At the r²SCAN+rVV10 level, the band of the skeletal bend at C bonded to O and Ru (mixed with the skeletal bend at Ru bonded to six C and O; the highest in wavenumber of 3 such; one mode per cell) at the reacting site after the step Ru(dmbd)(CO)3 → Ru(dmbd)(CO)2* + CO (dmbd = 2,3-dimethylbutadiene) on surface-hydroxylated α-Al₂O₃(0001) with bridge-bonded OH at an areal density of 15.3 nm⁻² (computational cell 1.4 nm² in area) (remark: the product may have lower forms) shows a fraction of the band's vibrational character from the assigned motion of 39 %.
According to r²SCAN with semicore states, an In atom (bonded to 6 O at 2.10 to 2.37 Å) in amorphous In-Ga-Zn-O (In:Ga:Zn = 1:1:4) (undefected host, quenched structure no. 6) (remark: such values missed their lab check, which had only other elements; a learned potential made the glass) has a nuclear quadrupole interaction constant C_Q(¹¹⁵In) of 186 MHz.
According to HSE06, H_i near the SiO₂/Si-strained Si₀.₇₅Ge₀.₂₅(110) interface (within amorphous SiO₂, 0.4 Å off interface 1, attached to 1 Si in charge state q = +1, to 1 Si in charge state q = -1) (remark: one site in one model; its rebonding leaves an atom further out short of a bond) has a M_tot (spin) for charge state -1 of 0.00 μB, a shortest bond distance from the H atom, to a neighbouring Si, charge state -1 of 1.506 Å and a partial charge of the hydrogen atom from intrinsic atomic orbitals, charge state -1 of -0.15 e.
According to r2SCAN, an O atom (bonded to 3 In and 1 Ga; 3.22 Å from the defect) at an O vacancy (charge 0; the missing O was bonded to 3 In and 1 Zn; nearest metals In at 1.8 Å, Zn at 2.1 Å, In at 2.3 Å, In at 2.3 Å and Ga at 3.3 Å) in amorphous In-Ga-Zn-O (In:Ga:Zn = 2:1:1) (remark: not checked against measurements; a learned potential made the glass; with the core hole its sign may differ) has an initial-state contribution to the O 1s binding energy shift from the average over O atoms in the defect-free film of 0.10 eV and an O 1s BE shift (initial state only, same atom, defective minus pristine) of 0.20 eV.
According to HSE06 ΔSCF on r²SCAN geometries, an In atom (neighbours O at 2.06, 2.12, 2.14, 2.16 and 2.17 Å; nearest metal In at 3.19 Å) in non-crystalline In-Zn oxide of metal composition In:Zn = 5:1 (undefected host, quenched structure no. 3) (remark: not checked against measurements; a learned potential made the glass) has a ΔBE(In 3d) relative to the In mean in the defect-free film of -0.10 eV.
According to RPBE, Al(Ge) in Ge (experimental lattice constant, charge state -1, T_d symmetry) has a mean bond length d_Al–Ge from the defect Al to its 4 nearest Ge atoms (64-atom host supercell, 1×1×1 k-mesh) of 2.431 Å.
At the harmonic transition-state theory on r²SCAN+rVV10//rev-vdW-DF2 level, the reaction Si3H8* → SiH3SiH2* + SiH3* on Si-terminated PtSi(011) (axes b < a < c) precovered with 3.8 CH2CHCH2 per nm² (slab area 1.58 × 10⁻¹⁴ cm² per cell) (remark: the same calculation in rev-vdW-DF2 missed its lab check on clean surfaces' barriers; the layer rearranges into a higher form than its reference, and a lower one may exist; a lower path, on which other bonds change too, may exist) shows a base-10 logarithm of the forward reaction rate constant in s⁻¹ at 200 °C of -13.9, a base-10 logarithm of the forward reaction rate constant in s⁻¹ at 300 °C of -9.4, a base-10 logarithm of the forward reaction rate constant in s⁻¹ at 400 °C of -6.3, a log10 k_b (s⁻¹ per site, unit coverages) at 300 °C of -15.4 and a log10 of the unblocked reaction probability per gas-surface encounter at 300 °C (no blocking by the layer) of -22.2.
According to HISS, interstitial H in amorphous In-Ge oxide (In:Ge = 5:1) (155-atom sample no. 4) (remark: a learned potential made the glass; not checked against measurements) has a depth of the (+1/-1) level below the conduction band edge with each charge state at its most stable site and only the hydride counted at -1 of -0.73 eV and an E_CBM − ε(+1/-1), each charge state in its own ground-state site of -0.29 eV.
According to HSE06, a vacancy of Cd next to a vacancy of Te in zinc-blende CdTe in F-43m (in its lowest form at each charge) (remark: not checked against measurements) has an ε(+2/0) − E_VBM at ΔV/V = -1.5% (hydrostatic) of 0.056 eV, an ε(+2/0) − E_VBM at ΔV/V = +1.5% (hydrostatic) of 0.173 eV, a charge transition level ε(+2/0) relative to the VBM at -2% biaxial strain in the (001) plane, most favorable defect orientation of 0.063 eV, a charge transition level ε(+2/0) relative to the VBM at +2% biaxial strain in the (001) plane, most favorable defect orientation of 0.105 eV, a CTL (+2/0) from the valence band edge at -1% strain, [110] uniaxial loading, most favourable orientation of 0.080 eV and a CTL (+2/0) from the valence band edge at +1% strain, [110] uniaxial loading, most favourable orientation of 0.113 eV.
At the PBEsol ΔSCF on r²SCAN geometries level, Sb(Ga) in GaP (charge 0, atom: P with 3 Ga at 2.39 Å and 1 Sb at 2.61 Å, 2.6 Å from the defect) (remark: such values missed their lab check, which had only other elements; one k-point can split like atoms by about 0.3 eV) shows a P 2p core-level shift relative to the perfect crystal of 0.30 eV.
At the optB86b-vdW on r²SCAN geometries level, dissolved Pd in MoP in P-6m2 (rich limits set by the pure elements or spontaneous vacancies, ignoring other compounds) (remark: not checked against measurements) shows a Mo-rich equilibrium activation enthalpy of interstitial diffusion, with its most stable site as the zero of energy of 5.15 eV and a P-rich equilibrium activation enthalpy of interstitial diffusion, with its most stable site as the zero of energy of 6.52 eV.
According to r²SCAN ΔSCF on r²SCAN+rVV10 geometries, an O atom (bonded to H and C; donating an H bond to O) of intact adsorbed hexafluoroacetylacetone (enol) on wurtzite ZnO(101̄0) face after fluorination to 11.9 F atoms per nm² (areal coverage of 0.75 per square nanometer) (remark: not checked against measurements; the surface is metastable, as it has a lower form; at best metastable, as a reacted form is lower; a bond of the surface opens; less sure, as electrons probably drifted into a level that the hole pulls down) has a ΔBE of O 1s with respect to O bonded to H and C in isolated gas-phase hexafluoroacetylacetone of 0.45 eV and a final-state (screening) part of the O 1s shift (relative to O bonded to H and C in gaseous Hhfac) of -1.06 eV.
According to collision-limit rate theory on ωB97M-V//ωB97X-D3(BJ), the gas-phase protolysis Cu(hfac)(cod) + CH3OH → Cu(CH3O)(cod) + Hhfac (Hhfac: hexafluoroacetylacetone (enol), cod: 1,5-cyclooctadiene, hfac: hexafluoroacetylacetonate) (remark: this method missed its lab check on rates; no saddle was found, and the real rate may be far lower) has a log10 k_∞ at 100 °C (upper limit, k_∞ in cm³ molecule⁻¹ s⁻¹) of -29.0, a log10 k_∞ at 200 °C (upper limit, k_∞ in cm³ molecule⁻¹ s⁻¹) of -24.5, a log10 k_∞ at 300 °C (upper limit, k_∞ in cm³ molecule⁻¹ s⁻¹) of -21.5 and a log10 k_∞ at 400 °C (upper limit, k_∞ in cm³ molecule⁻¹ s⁻¹) of -19.5.
According to r²SCAN+rVV10, the reaction Mn* + 2 Cl* + 2 HNMe2(g) → Mn vacancy + Mn(NMe2)2(g) + 2 HCl(g) at a top Mn atom (originally bonded to 5 Cl) on MnCl₂ (101̄4) (periodic surface cell, 1.58 nm² in area) (remark: this method missed its lab check on which materials etch) has an overall reaction energy, normalised to the number of atoms removed of 5.54 eV.
At the r2SCAN level, the (C(As)–Liᵢ) defect complex in GaAs (charge 0, C3v symmetry, local vibrational mode: the 4th highest of 4) shows a harmonic vibrational wavenumber of 367 1/cm and a vibrational frequency in the harmonic approximation with lithium-6 rather than lithium-7 in the defect centre of 391 1/cm.
According to LDA, AbC/BcA-stacked PtSSe over PtSe₂ (Se, Pt and S planes from the bottom up) (stacking sequence read from the bottom up, capital letters denote anions, lattice-matched by strain) (remark: not checked against measurements) has a valence-band maximum (VBM) vs. vacuum above the slab of -6.083 eV and a CBM energy referenced to the top-surface vacuum level of -5.345 eV.
At the PBEsol with a finer k-mesh on r²SCAN+rVV10 geometries level, the short-circuited W(110)/Pca2_1-ZrO₂(001)/W(110) heterostructure (d = 8 cation planes, bcc W electrodes pseudomorphically strained to the film, abrupt single-domain model, fluorite-referenced polarization (cubic reference), per top-interface outermost cation −1/2 O, +1/2 N, polarization facing the top interface) (remark: the same calculation in HSE06 missed its lab check) shows an electron Schottky barrier height with polarization pointing away from the interface of 1.28 eV, an electron barrier height for polarization directed toward the interface of 1.12 eV, a hole injection barrier at the electrode from which the polarization points away of 2.58 eV and a p-type Schottky barrier with polarisation pointing towards the interface of 2.74 eV.
According to RPBE, a supported Zn_6 cluster on bare RuO₂(110) (unreacted with the surface) (remark: the same calculation in r2SCAN+rVV10 missed its lab check; the slab's magnetism may be an artefact) has a flat-lying to heaped or upright conversion energy of 0.10 eV.
At the rev-vdW-DF2 level, SiHCl₃(ads) → SiHCl₂(ads) + Cl(ads) on Ni-terminated δ-Ni₂Si(100) (axes b < a < c), Si-precovered at 13.4 nm⁻² (slab area 1.05 × 10⁻¹⁴ cm² per cell) (remark: this method missed its lab check on clean surfaces' barriers; it binds differently on the clean surface) shows an E_TS(covered) − E_TS(clean), both relative to the gas phase of 1.33 eV.
According to LAK with a full core hole on r²SCAN geometries, an O atom (neighbours Ga at 1.86 Å (which has 4 O), In at 2.09 Å (5 O), In at 2.21 Å (6 O)) in underdense amorphous InGaZnO₄ of density 4.75 g/cm³ (sample 8, generated by quenching, no defect introduced, smeared by 1 eV, energy axis anchored to the peak position measured for ZnO) (remark: such values missed their lab check; a learned potential made the glass) has an oxygen K-edge XAS onset (0.25 Mb cross-section threshold) of 531.40 eV, an O K-edge XAS centroid (528–548 eV) of 538.13 eV, a photon energy of the 1st of 2 absorption maxima at the oxygen K edge of 534.3 eV and an energy of the 2nd of 2 peaks in the O K-edge XANES of 538.3 eV.
According to PBEsol, a 6-atom Cu cluster on hydroxylated monoclinic HfO2(-111), with 2.3 terminal OH and 2.3 bridging OH per nm² (lowest form found, unreacted with the surface) (remark: the same calculation in r2SCAN+rVV10 missed its lab check) has a per-atom dissociation energy of the supported cluster into isolated adatoms of 1.28 eV.
At the ωB97M-V/SMD//B3LYP-D4 level, the aqueous cleavage of the Si-N bond of Si(NHSiH3)(NH2)2-NHSiH3 (a cluster model of silicon nitride) by water (helped by NH3) (3 further explicit waters, etchant at 1 mol/L, associative path) (remark: this method missed its lab check) shows a relative electronic energy of the pre-reactive complex (separated reactants set to zero) of -38.0 kJ/mol, a TS1 electronic energy relative to infinitely separated reactants (Si-O bond forming, H transferring) of 2.6 kJ/mol, a ΔE_elec of the first intermediate (adduct) vs. separated reactants of -14.3 kJ/mol, a ΔE_elec of transition state TS2 (2-fold H transfer) vs. separated reactants of -6.2 kJ/mol, an E_el(INT2, adduct) − E_el(separated reactants) of -75.2 kJ/mol and a third transition-state electronic energy for 2 hydrogen transfers, referenced to infinitely separated reactants of -10.2 kJ/mol.
According to PBEsol on r²SCAN geometries, rhodium diffusion via vacancies in TiSi in Pnma, no. 62 (on the Si site, paired with a V_Si, axes b < c < a, rich limits from the pure elements or spontaneous vacancy formation, competing phases ignored) (remark: the same calculation in r2SCAN missed its lab check; an upper bound; diffusion in real samples may be far faster) has an E_a for diffusion, equilibrium c_v, Ti-rich of 3.12 eV and an E_a for diffusion, equilibrium c_v, Si-rich of 4.83 eV.
According to HSE06, Hf-on-Al substitutional defect near the amorphous HfO₂/amorphous Al₂O₃ heterointerface (2.1 Å into the amorphous Al2O3 from interface 1, at a site bonded to 5 O, Fermi level at the VBM of amorphous HfO2, against hcp Hf and fcc Al) (remark: one site in one model; a hybrid's energy for a metal is a doubtful reference; not checked against measurements) has a defect formation energy in charge state +1 of -4.43 eV and a defect formation energy in charge state 0 of 0.97 eV.
At the r²SCAN-D4//ωB97X-D3(BJ) level, the gas-phase dissociative ionization e⁻ + BH(iPr)2 → B(iPr)2 + H⁺ + 2 e⁻ (remark: not checked against measurements) shows an E_th (thermochemical, 0 K) of 17.82 eV.
At the r²SCAN+rVV10 level, H-covered 4H-SiC(112̄0) (bare starting surface, 3.7 H nm⁻²) (periodic surface cell, 1.07 nm² in area) (remark: from a provisional projection) shows an avg. ICOHP (Si–C back bonds, intact), before modification, surface Si binding 1 added H of -8.46 eV and an ICOHP_avg,after of retained Si–C back bonds for surface Si coordinated by 1 added H of -7.00 eV.
According to r²SCAN + T-matrix and Boltzmann transport, Mn(Ga) in monoclinic Ga₂O₃ (Ga octahedral site, q=+1, 3 unpaired spins, no phonon scattering by free carriers, 1E20 cm-3) (remark: this method missed its lab check on dopants that give free carriers; leaves out scattering by the defect's spin or reorientation) has a mean phonon-defect scattering rate at 1.5 THz (mass perturbation only) of 0.019 ns⁻¹, a mean phonon-defect scattering rate at 2 THz (mass perturbation only) of 0.069 ns⁻¹, a mean phonon-defect scattering rate at 3 THz (mass perturbation only) of 0.34 ns⁻¹, a mean phonon-defect scattering rate at 4 THz (mass perturbation only) of 2.7 ns⁻¹ and a mean phonon-defect scattering rate at 6 THz (mass perturbation only) of 5.3 ns⁻¹.
At the PBE0-D3(BJ)//ωB97X-D3(BJ) level, the gas-phase protolysis MoH2Cp2 + HN(CH3)2 → MoH(N(CH3)2)Cp2 + H2 (remark: the same calculation in ωB97M-V missed its lab check on activation energies) shows a ΔH‡(298 K) relative to separated reactants on the singlet surface of 268.6 kJ/mol.
According to r2SCAN, titanium diffusion via vacancies in IrAl in Pm3̄m, no. 221 (replacing iridium, with an iridium-site vacancy as its partner) (remark: this method missed its lab check; the ideal crystal is unstable in this method; an upper bound) has an E_a for diffusion at constant c_v of 5.08 eV.
According to BEEF-vdW on rev-vdW-DF2 geometries, an ordered monolayer of the phosphonic acid C2H7O3P (R-PO(OH)2 → RPO3H* + ½ H2, R = ethyl) on clean Ir(111) (4.49 molecules/nm², 2 per cell) (remark: not checked against measurements) has a bare-surface work function Φ_0 of 5.72 eV.
At the r2SCAN level, interstitial fluorine at the Σ3 symmetric tilt grain boundary with (112) boundary plane and [11̄0] tilt axis in fluorite CoSi₂ (1.04 nm² per solute atom) (remark: not checked against measurements; the fracture surfaces are metastable) shows a free-surface segregation energy from its most stable form, which pushes one Co off its site into an interstice, in bulk CoSi2 (negative if bound) (solute at its most stable site on either fracture surface) of -3.75 eV.
According to rev-vdW-DF2, H₂* dissociation to 2 H* on RhAl(110) (Al/Rh termination, 4.9 I/nm² precoverage) (slab area 1.01 × 10⁻¹⁴ cm² per cell) (remark: not checked against measurements) has a reaction energy relative to isolated adsorbed species, without coadsorbate interactions of -0.50 eV.